| Compound | Symmetry | System | Method | Remark | Result |
|---|---|---|---|---|---|
| PtCo3Al4 | P4/mmm, #123 | uniaxial strain ε = -0.75% along [110] | PBEsol | - | density of states N(E) averaged over approximately EF ± 0.2 eV 0.323 states/eV per atom; E_strained − E_unstrained 0.523 meV atom⁻¹; uniaxial stress σ (positive in tension) -1.959 GPa |
| BiNiO3 | R3m | - | PBEsol | - | magnetic moment per atom 0.05 μB per atom |
| Ta6FeBi2 | P-62m | - | MACE-MPA-0 (machine-learned potential) | - | lowest Γ-point phonon frequency excluding acoustic modes (imaginary reported as negative) 36.46 1/cm |
| CaPb2Te2Se | Immm, #71 | - | r²SCAN | - | directionally averaged hole effective mass (harmonic mean) 0.196 mₑ; shear modulus (VRH average) 25.77 GPa; VRH Young's modulus 64.77 GPa; Hill-averaged Poisson ratio 0.257; aggregate compressional wave velocity VP 3.421 km/s |
| Ti2Se3 | R-3m, #166 | uniaxial strain ε = -1% along [11-20] | BEEF-vdW | - | volume per atom 21.7 Å³ per atom |
| MgSiAsP | C2 | I212121 order | evGW@r2SCAN | - | computed energy band gap 1.93 eV |
| MgPtGa | I4mm, #107 | - | HSE06 | doubtful: it includes the strain energy of another functional's geometry | enthalpy of formation -0.73 eV atom⁻¹ |
| YScCu2O4 | P-3m1, #164 | ε_biax = -3.6% in the (0001) plane | HSE06 | - | computed minimum direct band gap 3.938 eV |